Calculated properties

compound	space group	system	functional	remark	result
MgO	Fm-3m	Rh on Mg's site, charge +1, no free-carrier scattering	HSE06 (partly with r²SCAN force constants) + T-matrix and Boltzmann transport	the same calculation in r2SCAN missed its lab check on dopants that give free carriers; the defect's scattering is probably a little low	threshold defect concentration (lowering the lattice thermal conductivity at 300 K by 10%) 3.5e+19 cm⁻³; threshold defect concentration (lowering the lattice thermal conductivity at 300 K by 50%) 5.4e+20 cm⁻³
cubic aluminium antimonide	F-43m	substitutional Mg impurity at the Al site (MgAl), charge state -1, free-carrier scattering neglected	HSE06 (partly with r²SCAN force constants) + T-matrix and Boltzmann transport	the same calculation in r2SCAN missed its lab check on dopants that give free carriers; the defect's scattering is probably a little low	threshold defect concentration (lowering the lattice thermal conductivity at 300 K by 10%) 8.8e+18 cm⁻³; threshold defect concentration (lowering the lattice thermal conductivity at 300 K by 50%) 1.3e+20 cm⁻³
zinc-blende BP	F-43m	Sb on P's site, neutral	r²SCAN + T-matrix and Boltzmann transport	this method missed its lab check	threshold defect concentration (lowering the lattice thermal conductivity at 300 K by 10%) 1e+18 cm⁻³; threshold defect concentration (lowering the lattice thermal conductivity at 300 K by 50%) 3e+19 cm⁻³
diamond cubic elemental silicon	Fd-3m	substitutional Mo dopant (MoSi), neutral charge state, spin magnetic moment 2 μB	HSE06 (partly with r²SCAN force constants) + T-matrix and Boltzmann transport	the same calculation in r2SCAN missed its lab check; leaves out scattering by the defect's spin or reorientation; from a small supercell, whose images affect the defect strongly	threshold defect concentration (lowering the lattice thermal conductivity at 300 K by 10%) 2.9e+18 cm⁻³; threshold defect concentration (lowering the lattice thermal conductivity at 300 K by 50%) 6.4e+19 cm⁻³
4H-carborundum	-	substitutional Na impurity at the C site (NaC), polytype 4H, h site, charge q = +3, relaxed off-site into a configuration resembling Na_i–V_C, free-carrier scattering omitted, directional average	PBEsol (partly with r²SCAN force constants) + T-matrix and Boltzmann transport	the same calculation in r2SCAN missed its lab check on dopants that give free carriers; the defect's scattering is probably a little low; from a small supercell, whose images affect the defect strongly; rough, as a distortion around the defect is nearly unstable	threshold defect concentration (lowering the lattice thermal conductivity at 300 K by 10%) 1.6e+18 cm⁻³; threshold defect concentration (lowering the lattice thermal conductivity at 300 K by 50%) 2.9e+19 cm⁻³
2H-aluminium nitride	-	substitutional Er impurity at the Al site (ErAl), defect charge q = 0, orientation-averaged	r²SCAN + T-matrix and Boltzmann transport	this method missed its lab check	threshold defect concentration (lowering the lattice thermal conductivity at 300 K by 10%) 1.4e+18 cm⁻³; threshold defect concentration (lowering the lattice thermal conductivity at 300 K by 50%) 3.8e+19 cm⁻³
rutile stannic oxide	-	substitutional Ti impurity at the Sn site (TiSn), defect charge q = 0, orientation-averaged	r²SCAN + T-matrix and Boltzmann transport	this method missed its lab check	threshold defect concentration (lowering the lattice thermal conductivity at 300 K by 10%) 9.9e+19 cm⁻³
beta-gallia	C2/m	substitutional Cr impurity at the Ga site (CrGa), octahedral Ga site, neutral, 3 unpaired electrons, averaged over directions	HSE06 (partly with r²SCAN force constants) + T-matrix and Boltzmann transport	the same calculation in r2SCAN missed its lab check; leaves out scattering by the defect's spin or reorientation	threshold defect concentration (lowering the lattice thermal conductivity at 300 K by 10%) 5.4e+20 cm⁻³
hexagonal gallium(III) nitride	-	substitutional B impurity at the Ga site (BGa), defect charge q = 0, orientation-averaged	HSE06 (partly with r²SCAN force constants) + T-matrix and Boltzmann transport	the same calculation in r2SCAN missed its lab check; from a small supercell, whose images affect the defect strongly	threshold defect concentration (lowering the lattice thermal conductivity at 300 K by 10%) 1.5e+19 cm⁻³; threshold defect concentration (lowering the lattice thermal conductivity at 300 K by 50%) 2.6e+20 cm⁻³
α-Al2O3	R-3c	P on Al's site, charge -2, P relaxed off the site, no free-carrier scattering, averaged over directions	HSE06 (partly with r²SCAN force constants) + T-matrix and Boltzmann transport	the same calculation in r2SCAN missed its lab check on dopants that give free carriers; the defect's scattering is probably a little low	threshold defect concentration (lowering the lattice thermal conductivity at 300 K by 10%) 1.7e+19 cm⁻³; threshold defect concentration (lowering the lattice thermal conductivity at 300 K by 50%) 2.7e+20 cm⁻³
monoclinic zirconium oxide	P21/c	substitutional Ga impurity at the Zr site (GaZr), defects of charge -1, no scattering by free electrons or holes, mean over crystal directions	r²SCAN + T-matrix and Boltzmann transport	this method missed its lab check on dopants that give free carriers; the defect's scattering is probably a little low; the host's anharmonic force constants fit less well than usual	threshold defect concentration (lowering the lattice thermal conductivity at 300 K by 10%) 7.1e+19 cm⁻³
c-indium sesquioxide	-	substitutional Cr impurity at the In site (CrIn), C2-symmetric In site, charge +1, 2 unpaired electrons, no free-carrier scattering	r²SCAN + T-matrix and Boltzmann transport	this method missed its lab check on dopants that give free carriers; the defect's scattering is probably a little low; leaves out scattering by the defect's spin or reorientation	threshold defect concentration (lowering the lattice thermal conductivity at 300 K by 10%) 1.7e+20 cm⁻³